crystal	symmetry	functional	mean atomic volume [Å^3/atom]
Na$_{7}$EuBe$_{8}$GeO$_{4}$(AsO$_{4}$)$_{7}$	No. 5	r2SCAN meta-GGA	12.3
SrLa$_{2}$Te$_{4}$	No. 122	r²SCAN+rVV10	33.0